With r²SCAN+D3(BJ)-ATM, we obtain for N_O (site 2 of 3) in LiTaO₃ in P1̄, triclinic (1 in 18) a net spin magnetization integrated over the cell of 1 μ_B and a largest single-site spin moment (m_max) of 0.665 μ_B.
With PBEsol, we obtain for ordered Cd₀.₇₅Hg₀.₂₅S₀.₅Te₀.₅(112̄0) surface in P3m1, trigonal (8.7 Å film) a surface formation energy of 0.18 J m-2.